DFT results

compound  case  theory  result
gas-phase reaction Cu(hfac)(CNMe) → Cu(hfac) + CNMe  CNMe: methyl isocyanide, hfac: hexafluoroacetylacetonato  PBE0-D3(BJ)  Cu-C bond length to the leaving ligand in the reactant 1.798 angstrom; total Mayer-Wiberg bond order to the leaving ligand 0.64; relaxed force constant of the dissociating bond 246 N/m; net charge on the dissociating ligand in the undissociated reactant from Bader analysis 0.05 e; unrelaxed electronic dissociation energy 218 kJ/mol
gas-phase reaction CuCp(C2Me2) → CuCp + butyne  C2Me2: 2-butyne, butyne: 2-butyne  PBE0-D3(BJ)  Cu-C bond length to the leaving ligand in the reactant 1.958 angstrom; total Mayer-Wiberg bond order to the leaving ligand 0.70; net charge on the dissociating ligand in the undissociated reactant from Bader analysis -0.03 e; unrelaxed electronic dissociation energy 216 kJ/mol
gas-phase reaction Cu(nacnac)(CNMe) → Cu(nacnac) + CNMe  CNMe: methyl isocyanide, nacnac: N,N'-dimethyl-2,4-pentanediiminato  PBE0-D3(BJ)  Cu-C bond length to the leaving ligand in the reactant 1.796 angstrom; total Mayer-Wiberg bond order to the leaving ligand 0.65; relaxed force constant of the dissociating bond 243 N/m; net charge on the dissociating ligand in the undissociated reactant from Bader analysis -0.05 e; unrelaxed electronic dissociation energy 189 kJ/mol